Calculated properties

compound & system & method & minimum F–Nb interatomic distance in charge state -1 [Å] \\
\hline
zeta-Nb2O5 & point defect F_i & DD-RSH-CAM & 2.01 \\